Nb₃S₂ (space group I4/mmm) by rev-vdW-DF2 => net magnetic moment 0.00 μB/atom